DFT results

a single Nb adatom on bare TiC(100) by r2SCAN+rVV10 => nearest-neighbor C distance at the saddle point of the minimum-barrier hop 1.90 angstrom, elevation above the unadsorbed surface's outermost atom at the activated state of the easiest hop 1.95 angstrom, q_Bader(TS), lowest-barrier hop 0.60 e, adatom spin moment magnitude (Hirshfeld) at the lowest-barrier hopping saddle point 2.39 Bohr magnetons
dimerized Ge(100) (2×1) with a single Cl chemisorbed on every dimer atom, one impact of a neutral 25 eV Ar atom, incident along the surface normal, on a trajectory passing 0.90 Å from the Cl atom 2.0 Å above the top and 0.65 Å from the Ge atom at the top, substrate at 0 K, depth measured down from the topmost host atom, negative above it by r2SCAN molecular dynamics (remark: one trajectory, not a mean) => rise in potential energy 221.8 fs into the simulation 12.61 eV, rise in potential energy 515.8 fs into the simulation 8.82 eV
single Cl adatom on a WS2 monolayer by r2SCAN+rVV10 => shortest interatomic distance to S at the equilibrium adsorption site (lowest in energy) 2.46 angstrom, zad − z_top(clean) at the lowest-energy site 2.41 angstrom, q_Bader at the most stable adsorption site -0.32 e, absolute Hirshfeld spin moment of the adatom at its most stable site 0.52 Bohr magnetons
pristine Cu2O(111), surface Cu atom (bonded to 2 O; 0.7 Å below the adsorbate-free surface's top heavy atom) beside reacted SiHMe3 (split into C3H9Si (on O) and OH (with O from the slab, with no bond to the surface)), surface coverage 0.81 nm⁻² by PBEsol ΔSCF on r2SCAN+rVV10 geometries (remark: its lab check passed, but had no case like this; another termination may be more stable; the surface is metastable, as it has a lower form; includes a rearrangement of the slab; other products may be lower; less sure for a transition metal in a compound) => Cu 2p3/2 binding energy shift relative to the substrate peak 0.31 eV